Computed values

R3m GeTe(11-20) on P41212 SiO2(100) | r2SCAN+rVV10 with HSE06 band edges | VBO (GeTe − SiO2) 4.23 eV | CBO (GeTe − SiO2) -2.62 eV
interface between AlSr and a-HfO2 | r²SCAN (remark: a learned potential made the glass; this method failed a lab check: effective work function on HfO₂) | Φm,eff 3.300 eV
cubic ScF3(100)/orthorhombic DyCl3(001) heterointerface | r2SCAN+rVV10 with HSE06 band edges (remark: 4f levels left out) | VBO (ScF3 − DyCl3) -3.27 eV | CBO (ScF3 − DyCl3) 0.74 eV
F-43m CuCl(100) on Cm AlGa3N4(010) [wurtzite (11-20)] | r2SCAN+rVV10 with HSE06 band edges | VBO (CuCl − AlGa3N4) 1.28 eV | CBO (CuCl − AlGa3N4) -0.09 eV